First-principles data

MgAl2O4 (magnesium aluminate) (Fd-3m, #227), (311) facet, spinel structure, 14.6 Å slab, relaxed in the 1×1 cell, a cut that shares one atomic plane's atoms between the two sides, with O outermost on both sides, on one of the slab's two faces, for the O atom 0.28 Å below the outermost atom
functional: DFT (r2SCAN)
remark: may depend on the slab's thickness
outward displacement from the bulk site: -0.07 Å
lateral displacement from the bulk site: 0.07 Å
Bader charge: -1.65 e
shortest O-Al distance: 1.828 Å

NiAl (nickel monoaluminide) (Pm-3m, #221), ledge along [011] on the (100) surface terminated by the Al layer, unreconstructed, one layer high, from the vicinal (5 -1 1) surface with terraces 10.1 Å wide, second lowest-energy edge termination in PBEsol at midway chemical potentials, whose least coordinated atom is Al with 6 neighbours, stoichiometric, mean over the Ni atoms with 13 neighbours within 2.98 Å
functional: DFT (PBEsol)
outward displacement from the bulk site (normal to the vicinal surface): 0.05 Å
mean change in its bond lengths from the bulk: 0.1 %
centre of its occupied d states (relative to the Fermi level): -2.40 eV

CoSi2 (cobalt disilicide), {100}-microfaceted close-packed step (A step) on the (111) surface, Co atom with 4 neighbours inside a radius of 2.76 Å, unreconstructed fluorite lattice, single-height step modelled by a stepped (113) surface, terraces 5.4 Å across capped by a whole Si-Co-Si triple layer, third most favourable edge in PBEsol with chemical potentials halfway between their limits, 4-coordinate Co as its most undercoordinated atom, 1 Si atom missing per repeat compared with the bulk and terraces
functional: DFT (PBEsol)
outward displacement from the bulk site (normal to the vicinal surface): -0.13 Å
mean change in its bond lengths from the bulk: -2.9 %
centre of its occupied d states (relative to the Fermi level): -1.56 eV

Ru (ruthenium) (Fm-3m, #225), (100) facet, 17.0 Å slab model cut between planes separated by 1.89 Å, positions optimized in a (1×1) cell, ruthenium site 1.75 Å deeper than the outermost atom
functional: DFT (r2SCAN)
remark: r2SCAN probably overstates the clean faces' magnetism
outward displacement from the bulk site: 0.03 Å
lateral displacement from the bulk site: 0.00 Å
Bader charge: 0.05 e
shortest Ru-Ru distance: 2.578 Å

Al2O3 (R-3c), (0001) surface, corundum-type structure, 17.3 Å slab, relaxed in the 1×1 cell, cut between atomic planes 0.48 Å apart, with Al outermost on both sides, for the O atom 0.14 Å below the outermost atom
functional: DFT (r2SCAN)
outward displacement from the bulk site: 0.00 Å
lateral displacement from the bulk site: 0.08 Å
Bader charge: -1.65 e
shortest O-Al distance: 1.688 Å

TiN (titanium nitride) (Fm-3m, #225), open ledge along [11-2] on the (111) surface terminated by the N layer, unreconstructed, one layer high, from the vicinal (375) surface with terraces 7.4 Å wide, second lowest-energy edge termination in PBEsol at midway chemical potentials, whose least coordinated atom is N with 2 neighbours, stoichiometric, for the Ti atom with 5 neighbours within 2.53 Å
functional: DFT (PBEsol)
outward displacement from the bulk site (normal to the vicinal surface): 0.12 Å
mean change in its bond lengths from the bulk: -1.9 %
centre of its occupied d states (relative to the Fermi level): -3.20 eV

RuAl (ruthenium aluminide) (Pm-3m, #221), ledge along [010] on the (100) surface terminated by the Al layer, unreconstructed, one layer high, from the vicinal (301) surface with terraces 8.9 Å wide, second lowest-energy edge termination in PBEsol at midway chemical potentials, whose least coordinated atom is Al with 8 neighbours, with 0.5 fewer Al atoms per period than the crystal and its terraces would have, mean over the Ru atoms with 13 neighbours within 3.09 Å
functional: DFT (PBEsol)
outward displacement from the bulk site (normal to the vicinal surface): 0.06 Å
mean change in its bond lengths from the bulk: -0.4 %
centre of its occupied d states (relative to the Fermi level): -2.33 eV

ZnO (P63mc), (10-10) surface, wurtzite structure, 19.6 Å slab, relaxed in the 1×1 cell, cut between atomic planes 1.87 Å apart, with Zn and O outermost on both sides, for the O atom 0.93 Å below the outermost atom
functional: DFT (r2SCAN)
outward displacement from the bulk site: -0.02 Å
lateral displacement from the bulk site: 0.02 Å
Bader charge: -1.25 e
shortest O-Zn distance: 1.917 Å

MoSi2 (molybdenum disilicide), [1-11] step on the (110) surface, C11b structure, unreconstructed, one layer high, from the vicinal (4 3 -1) surface with terraces 13.7 Å wide, second lowest-energy edge termination in PBEsol at midway chemical potentials, whose least coordinated atom is Si with 5 neighbours, with 1 more Si atom per period than the crystal and its terraces would have, mean over the Si atoms with 8 neighbours within 3.13 Å
functional: DFT (PBEsol)
outward displacement from the bulk site (normal to the vicinal surface): -0.04 Å
mean change in its bond lengths from the bulk: -0.3 %

Mo (molybdenum) (Im-3m, #229), kink in the [1-11]-oriented step on the (110) surface, 9-fold coordinated Mo site (neighbors within 3.25 Å) on vicinal (15 10 -3) with 8.7 Å wide terraces and a kink–kink distance of 9.9 Å, no reconstruction
functional: DFT (PBEsol)
outward displacement from the bulk site (normal to the vicinal surface): -0.16 Å
mean change in its bond lengths from the bulk: -2.3 %
centre of its occupied d states (relative to the Fermi level): -2.23 eV

WSi2 (I4/mmm), (112) surface, C11b structure, 15.7 Å slab, relaxed in the 1×1 cell, cut between atomic planes 0.67 Å apart, with Si outermost on both sides, for the Si atom 1.49 Å below the outermost atom
functional: DFT (r2SCAN)
outward displacement from the bulk site: -0.07 Å
lateral displacement from the bulk site: 0.01 Å
Bader charge: -0.25 e
shortest Si-Si distance: 2.332 Å

NiSi2 (nickel disilicide), {100}-microfaceted close-packed step (A step) on the (111) surface, fluorite structure, unreconstructed, Si-Ni-Si trilayer-terminated terraces, stoichiometric single-layer step, vicinal (335) surface, terrace width 12.1 Å, most stable edge termination in PBEsol at mid-range chemical potentials, lowest-coordinated atom 5-fold Si, for the 9-fold coordinated Si atom (cutoff 2.80 Å)
functional: DFT (PBEsol)
outward displacement from the bulk site (normal to the vicinal surface): 0.06 Å
mean change in its bond lengths from the bulk: -0.6 %

Cu (copper) (Fm-3m, #225), [1-10] step on the (110) surface, unreconstructed monatomic step, vicinal (5 5 -1) surface, terrace width 8.9 Å, averaged over Cu atoms with coordination number 7 (cutoff 3.03 Å)
functional: DFT (PBEsol)
outward displacement from the bulk site (normal to the vicinal surface): -0.12 Å
mean change in its bond lengths from the bulk: -1.9 %
centre of its occupied d states (relative to the Fermi level): -2.42 eV

NaCl (sodium chloride) (Fm-3m, #225), (111) facet, relaxed 1×1 slab with Na and Cl terminations, thickness 16.2 Å, interlayer spacing at the cut 1.62 Å, Cl-terminated surface, Na at a depth of 1.42 Å from the outermost atom
functional: DFT (r2SCAN)
remark: may depend on the slab's thickness
outward displacement from the bulk site: 0.26 Å
lateral displacement from the bulk site: 0.00 Å
Bader charge: 0.87 e
shortest Na-Cl distance: 2.69 Å
atomic magnetic moment: 0.00 μB

Ta (tantalum) (Im-3m, #229), [1-10] step on the (110) surface, stepped (5 5 -2) face without reconstruction, monolayer steps, 8.2 Å terrace width, 13-coordinate Ta atom counting bonds up to 3.41 Å
functional: DFT (PBEsol)
outward displacement from the bulk site (normal to the vicinal surface): 0.12 Å
mean change in its bond lengths from the bulk: -0.3 %
centre of its occupied d states (relative to the Fermi level): -1.77 eV

Al3Sc (scandium trialuminide), [11-2]-oriented open step edge on the (111) face, L12 structure, unreconstructed, one layer high, from the vicinal (132) surface with terraces 5.8 Å wide, second lowest-energy edge termination in PBEsol at midway chemical potentials, whose least coordinated atom is Al with 6 neighbours, with 0.33 fewer Sc atoms per period than the crystal and its terraces would have, mean over the Al atoms with 9 neighbours within 3.46 Å
functional: DFT (PBEsol)
outward displacement from the bulk site (normal to the vicinal surface): 0.13 Å
mean change in its bond lengths from the bulk: 0.6 %

PtAl2 (platinum dialuminide) (Fm-3m, #225), (110) facet, fluorite-type structure, 16.7 Å slab, relaxed in the 1×1 cell, cut between atomic planes 2.09 Å apart, with Pt and Al outermost on both sides, for the outermost Pt atom
functional: DFT (r2SCAN)
outward displacement from the bulk site: -0.06 Å
lateral displacement from the bulk site: 0.00 Å
Bader charge: -3.12 e
shortest Pt-Al distance: 2.498 Å

AuAl2 (purple plague) (Fm-3m, #225), (111) facet, fluorite-type structure, 17.3 Å slab, relaxed in the 1×1 cell, cut between atomic planes 1.73 Å apart, with Al outermost on both sides, for the outermost Al atom
functional: DFT (r2SCAN)
outward displacement from the bulk site: -0.16 Å
lateral displacement from the bulk site: 0.00 Å
Bader charge: 1.53 e
shortest Al-Au distance: 2.548 Å

BaF2 (barium fluoride) (Fm-3m, #225), (111) facet, fluorite-type structure, 17.9 Å slab, relaxed in the 1×1 cell, cut between atomic planes 1.79 Å apart, with F outermost on both sides, for the outermost F atom
functional: DFT (r2SCAN)
outward displacement from the bulk site: -0.11 Å
lateral displacement from the bulk site: 0.00 Å
Bader charge: -0.86 e
shortest F-Ba distance: 2.653 Å

Rh (rhodium metal) (Fm-3m, #225), [010] step on the (100) surface, stepped (301) face without reconstruction, monolayer steps, 5.7 Å terrace width, 9-coordinate Rh atom counting bonds up to 3.20 Å
functional: DFT (PBEsol)
outward displacement from the bulk site (normal to the vicinal surface): -0.03 Å
mean change in its bond lengths from the bulk: -0.7 %
centre of its occupied d states (relative to the Fermi level): -2.60 eV

BN (boron nitride) (F-43m, #216), (110) facet, bulk cleaved between layers separated by 1.28 Å, 19.1 Å slab with B and N in each terminating layer, 1×1 in-plane cell, outermost N after relaxation
functional: DFT (r2SCAN)
outward displacement from the bulk site: 0.00 Å
lateral displacement from the bulk site: 0.06 Å
Bader charge: -2.24 e
shortest N-B distance: 1.453 Å

MgO (Fm-3m), (210) surface, 15.9 Å slab, relaxed in the 1×1 cell, cut between atomic planes 0.94 Å apart, with Mg and O outermost on both sides, for the Mg atom 1.04 Å below the outermost atom
functional: DFT (r2SCAN)
outward displacement from the bulk site: -0.09 Å
lateral displacement from the bulk site: 0.03 Å
Bader charge: 1.66 e
shortest Mg-O distance: 1.983 Å

ZrC (zirconium carbide) (Fm-3m, #225), (100) facet, slab thickness 16.5 Å, 1×1 surface unit cell, geometry optimized, interplanar distance at the cut 2.36 Å, mixed Zr/C termination on both faces, C at depth 2.31 Å from the uppermost atom
functional: DFT (r2SCAN)
outward displacement from the bulk site: 0.02 Å
lateral displacement from the bulk site: 0.00 Å
Bader charge: -2.00 e
shortest C-Zr distance: 2.253 Å